We ran TM on cubic Au (space group Im-3m) (remark: doubtful) and found that its density of states N(E) averaged over approximately EF ± 0.4 eV is 0.302 states/eV per atom.

We ran DFT (r2SCAN) on the (10-10) face of hexagonal lanthanum rhodium arsenide (La2RhAs2) (space group P63/mmc) (11.0 Å film) and found that its E_vac − EF is 3.1 eV.